First-principles data

At the PBE level, TiSiC<sub>2</sub>(10-10) surface (P6<sub>3</sub>mc) (11.1 Å film) shows a calculated E<sub>gap</sub> of 0.3 eV. At the GLLB-SC level, Bi<sub>3</sub>SbSe<sub>3</sub>Te<sub>3</sub> (Cm) shows a calculated E<sub>gap</sub> of 0.6 eV.